DFT results

Within DFT (PBEsol), triiron tetraoxide (Fe3O4) in F-43m is found to have a spin polarization ratio near the Fermi energy of -31.59 % and a maximum atom-resolved spin moment of 3.412 Bohr magnetons. In experiments on Fe3O4 (Fd-3m), the ordered moment is 3.82 μB (for Fe, A site, polarized neutron diffraction).

TaVS8 in P422 (on the lattice of TaNbS8) was studied in DFT (PBEsol), where its spin polarization ratio near the Fermi energy equals 10.78 %.

PrVO2S in P4/mmm was studied in DFT (PBE), where its spin polarization ratio near the Fermi energy equals 87.15 % and its maximum atom-resolved spin moment equals 2.155 Bohr magnetons.

VAlO3 in R32 (+1.5% biaxial strain in the (0001) plane) was studied in DFT (PBEsol), where its spin polarization ratio near the Fermi energy equals 99.98 %, its maximum atom-resolved spin moment equals 1.826 Bohr magnetons, its E(ε) − E(0) equals 5.398 meV per atom and its mean in-plane normal stress in the tension-positive convention equals 6.583 GPa.

HfRu2NbO8 in P2/m was studied in LAK (remark: doubtful), where its spin polarization ratio near the Fermi energy equals -83.32 % and its maximum atom-resolved spin moment equals 1.146 Bohr magnetons.

Within DFT (PBEsol), Mn3Co6Ga2Sn in P-3m1 (-3.6% uniaxial strain along [0001], other dimensions held) (remark: doubtful: the average over energy may be far from the value at the Fermi level itself, and can even change the other way) is found to have a spin polarization ratio near the Fermi energy of 60.69 %.

ZrTiCu2 in P4mm was studied in DFT (PBEsol), where its spin polarization ratio near the Fermi energy equals -0.24 % and its maximum atom-resolved spin moment equals 0.687 Bohr magnetons.

ReMnPt4Ga2 in R-3m (at 1.5 GPa) was studied in DFT (PBEsol), where its spin polarization ratio near the Fermi energy equals -7.74 %.

Within DFT (r2SCAN), CsCl-type cobalt monoaluminide (remark: doubtful) is found to have a spin polarization ratio near the Fermi energy of 56.64 % and a maximum atom-resolved spin moment of 0.149 Bohr magnetons.

SrBeTiPb2 in P4/nmm (+1.5% biaxial strain in the (001) plane) was studied in DFT (PBEsol), where its spin polarization ratio near the Fermi energy equals -7.44 %.

Within DFT (PBE), FeCl2 in P42/mnm (remark: not the ground state) is found to have a spin polarization ratio near the Fermi energy of -100 % and a maximum atom-resolved spin moment of 3.490 Bohr magnetons. In experiments on FeCl2 (CdCl2 type, R-3m), the ordered moment is 4.5 μB (for Fe, extrapolated to 0 K).

Within DFT (PBE), Ba2RuVO6 in P4/mmm (+1% uniaxial strain along [110]) (remark: doubtful) is found to have a spin polarization ratio near the Fermi energy of -5.04 %.

Within DFT (PBEsol), FeCoB in Ima2 (-1.5% biaxial strain in the (001) plane) is found to have a spin polarization ratio near the Fermi energy of -23.64 %, a maximum atom-resolved spin moment of 1.889 Bohr magnetons, an E(ε) − E(0) of 5.758 meV per atom and a mean in-plane normal stress in the tension-positive convention of -7.127 GPa.

Within DFT (PBEsol), Cu2SiO4 in I41/amd (-1.5% uniaxial strain along [001]) is found to have a spin polarization ratio near the Fermi energy of -5.69 %, a maximum atom-resolved spin moment of 0.585 Bohr magnetons and an E(ε) − E(0) of 0.586 meV per atom.

MnPtNi6 in Fm-3m (+2.25% uniaxial strain along [001]) was studied in WC (remark: doubtful), where its spin polarization ratio near the Fermi energy equals -45.67 %.

NiIn in P3m1 (on the lattice of AgIn) was studied in DFT (PBEsol), where its spin polarization ratio near the Fermi energy equals -39.00 % and its maximum atom-resolved spin moment equals 0.221 Bohr magnetons.

V3PdHg8 in P4/mmm (on the lattice of V3PdZn8) was studied in DFT (PBEsol), where its spin polarization ratio near the Fermi energy equals 5.48 % and its maximum atom-resolved spin moment equals 1.550 Bohr magnetons.

Within DFT (PBE), spinel ZnNi2O4 (+3.6% biaxial strain in the (111) plane) (remark: doubtful: the average over energy may be far from the value at the Fermi level itself, and can even change the other way) is found to have a spin polarization ratio near the Fermi energy of 85.76 %.

Cr2OSe in P-4m2 (spins ferromagnetic) was studied in DFT-LDA, where its spin polarization ratio near the Fermi energy equals 30.16 % and its maximum atom-resolved spin moment equals 2.138 Bohr magnetons.

Within r2SCAN+rVV10, NbCoCu in Imma is found to have a spin polarization ratio near the Fermi energy of 0.93 % and a maximum atom-resolved spin moment of 1.698 Bohr magnetons.

Within DFT (PBE), RhCu in P63/mmc (remark: doubtful) is found to have a spin polarization ratio near the Fermi energy of -15.96 % and a maximum atom-resolved spin moment of 0.225 Bohr magnetons.

Within LDA+U, NiSiBr6 in P4/mmm (remark: doubtful) is found to have a spin polarization ratio near the Fermi energy of 8.97 % and a maximum atom-resolved spin moment of 1.653 Bohr magnetons.

Within DFT (PBEsol), Ni2AlO4 in Fd-3m is found to have a spin polarization ratio near the Fermi energy of 77.93 % and a maximum atom-resolved spin moment of 1.164 Bohr magnetons.

Within DFT (PBEsol), PdCo3 in Fm-3m (remark: doubtful) is found to have a spin polarization ratio near the Fermi energy of -75.56 %.

Within DFT-LDA, Cr3SnO8 in C2/m (+2.25% biaxial strain in the (001) plane, other dimensions held) (remark: doubtful: the average over energy may be far from the value at the Fermi level itself, and can even change the other way) is found to have a spin polarization ratio near the Fermi energy of 91.75 %.

LuLaRu6Sn4 in P6/mmm (at 3 GPa) was studied in DFT (PBE), where its spin polarization ratio near the Fermi energy equals -7.66 % and its maximum atom-resolved spin moment equals 0.226 Bohr magnetons.

MoReSe4 in P-6m2 was studied in rVV10, where its spin polarization ratio near the Fermi energy equals 32.11 %.

Co4Ag3Al7 in P3m1 (on the lattice of Co4Cu3Al7) was studied in DFT (PBE) (remark: doubtful), where its spin polarization ratio near the Fermi energy equals -24.82 %.

Ta4CrC5 in R-3m was studied in DFT (PBEsol), where its spin polarization ratio near the Fermi energy equals 14.88 % and its maximum atom-resolved spin moment equals 1.733 Bohr magnetons.

Fe2RhCoAl4 in P4/mmm was studied in RPBE, where its spin polarization ratio near the Fermi energy equals -66.87 % and its maximum atom-resolved spin moment equals 0.792 Bohr magnetons.

Within DFT-LDA, nickel (Ni) in Fd-3m is found to have a spin polarization ratio near the Fermi energy of -55.44 % and a maximum atom-resolved spin moment of 0.439 Bohr magnetons. Experimentally, Ni (fcc, Fm-3m) has an ordered moment of 0.6 μB (for Ni, 0 K, neutron diffraction).

Within LDA (VWN), Sr2TiRuO6 in P4/mmm (remark: doubtful) is found to have a spin polarization ratio near the Fermi energy of 12.74 % and a maximum atom-resolved spin moment of 0.210 Bohr magnetons.